{"compound": "(110) cubic ScN surface", "system": "11.1 Å film", "method": "PBEsol", "surface energy [J/m2]": 2.96}
{"compound": "(100) Ba2Ca5 surface", "space_group": "C2/m", "system": "13.1 Å film", "method": "PBEsol", "surface energy [J/m2]": 0.48}
{"compound": "Zr5C2N3", "space_group": "C2/m", "system": "(100) surface, 14.6 Å film", "method": "PBEsol", "surface energy [J/m2]": 2.07}
{"compound": "Li2AgSn2", "space_group": "I41/amd", "system": "(001) surface, 19.8 Å film", "method": "PET-OMat-S (machine-learned potential)", "surface energy [J/m2]": 0.88}
{"compound": "(110) chalcopyrite CuInSe2 surface", "space_group": "I-42d", "system": "6.1 Å film", "method": "SevenNet-0 (machine-learned potential)", "surface energy [J/m2]": 0.28}
{"compound": "ScB12", "space_group": "Fm-3m", "system": "(001) surface, 11.1 Å film", "method": "PW91", "remark": "doubtful: it includes the strain energy of another functional's geometry", "surface energy [J/m2]": 3.78}
{"compound": "Ni2Cu3", "space_group": "R-3m", "system": "(10-11) surface, 6.5 Å film", "method": "PET-OMat-S (machine-learned potential)", "surface energy [J/m2]": 2.02}
{"compound": "(11-20) In2GaPAs2 surface", "space_group": "P3m1", "system": "4.2 Å film", "method": "LDA", "remark": "doubtful: it includes the strain energy of another functional's geometry", "surface energy [J/m2]": 0.59}
{"compound": "NdRh2Si2", "space_group": "I4/mmm", "system": "(100) surface, 6.0 Å film", "method": "PBEsol", "surface energy [J/m2]": 2.04}
{"compound": "(100) Ru2GeSi surface", "space_group": "P21", "system": "19.2 Å film", "method": "PBE", "surface energy [J/m2]": 1.77}
{"compound": "FeAsS", "space_group": "P21/c", "system": "(001) surface, 10.5 Å film", "method": "rVV10", "remark": "doubtful: it includes the strain energy of another functional's geometry", "surface energy [J/m2]": 1.33}
{"compound": "(11-20) Cr2NCl surface", "space_group": "P3m1", "system": "4.7 Å film", "method": "PBE", "remark": "doubtful: it includes the strain energy of another functional's geometry", "surface energy [J/m2]": 0.62}
{"compound": "(001) trirutile Fe2TeO6 surface", "system": "13.4 Å film", "method": "PET-OMat-S (machine-learned potential)", "remark": "not the ground state", "surface energy [J/m2]": 1.29}
{"compound": "(100) PdPt surface", "space_group": "P4/nmm", "system": "6.9 Å film", "method": "PBE", "remark": "doubtful: it includes the strain energy of another functional's geometry", "surface energy [J/m2]": 1.75}
{"compound": "(001) pyrite PdSe2 surface", "system": "12.4 Å film", "method": "PET-OMat-S (machine-learned potential)", "surface energy [J/m2]": 0.21}
{"compound": "(001) Rb2CaH4 surface", "space_group": "I4/mmm", "system": "21.9 Å film", "method": "r2SCAN", "remark": "doubtful: it includes the strain energy of another functional's geometry", "surface energy [J/m2]": 0.14}
{"compound": "(001) ZrOSe surface", "space_group": "P213", "system": "11.6 Å film", "method": "PBEsol", "surface energy [J/m2]": 1.27}
{"compound": "(11-20) TlYS2 surface", "space_group": "R-3m", "system": "4.0 Å film", "method": "WC", "remark": "doubtful: it includes the strain energy of another functional's geometry", "surface energy [J/m2]": 0.53}
{"compound": "(10-11) hcp Rh surface", "system": "8.2 Å film", "method": "RPBE", "remark": "doubtful: it includes the strain energy of another functional's geometry", "surface energy [J/m2]": 1.80}
{"compound": "(100) YTeF surface", "space_group": "P4/nmm", "system": "8.1 Å film", "method": "LDA", "remark": "doubtful: it includes the strain energy of another functional's geometry", "surface energy [J/m2]": 0.81}
{"compound": "(001) NiAl4 surface", "space_group": "I4/m", "system": "5.8 Å film", "method": "revPBE", "remark": "doubtful: it includes the strain energy of another functional's geometry", "surface energy [J/m2]": 0.92}
{"compound": "TaNbN2", "space_group": "P-6m2", "system": "(11-20) surface, 7.4 Å film", "method": "PBEsol", "remark": "doubtful: it includes the strain energy of another functional's geometry", "surface energy [J/m2]": 3.03}
{"compound": "Sc2InN3", "space_group": "I4/mmm", "system": "(110) surface, 6.7 Å film", "method": "r2SCAN", "remark": "doubtful: it includes the strain energy of another functional's geometry", "surface energy [J/m2]": 1.09}
{"compound": "(110) CaV2O6 surface", "space_group": "C2/m", "system": "3.5 Å film", "method": "r2SCAN", "remark": "doubtful: it includes the strain energy of another functional's geometry", "surface energy [J/m2]": 0.46}